First-principles data

We ran GW (G0W0 from r2SCAN) on Al2Se3(110) surface (Imm2, no. 44) (14.5 Å film) and found that its computed energy band gap is 3.90 eV. As measured, bulk Al2Se3 (α) has a band gap of 3.1 eV. We ran r²SCAN on Y-site Pb (PbY) in AlB2-type YB2 (P6/mmm, no. 191) (1 in 8) and found that its mean density of states in a window of roughly ±0.4 eV centred on E_F is 0.300 states/eV per atom. We ran r²SCAN on ZrTi3C2S2 (P3m1, no. 156) and found that its mean density of states in a window of roughly ±0.4 eV centred on E_F is 0.293 states/eV per atom. When CsTl2NbTe4 (I-42m, no. 121) is calculated with r2SCAN+SOC (remark: doubtful), the orientationally averaged effective hole mass (harmonic average) is 0.815 m_e.